Formula, Case, Method, Remark, Transition level above valence band of 4H-SiC (0/-1) [eV], Transition level above valence band of 4H-SiC (0/-2) [eV], Transition level above valence band of 4H-SiC (-1/-2) [eV]
O vacancy with added H and OH near the interface of SiO2 on the polar faces of 4H-SiC, "0.9 Å into a-SiO2 from interface 1, SiO2/4H-SiC(0001) (Si face)", HSE06, one site in one model; one charge is only metastable; a lower structure may be missing; this method missed its lab check, 3.62, 3.59, 3.55